Simulation summary

monoclinic SnSi4O9 (space group C2) | HSE | average nearest-neighbor distance at the 7-coordinate Sn site 2.593 Å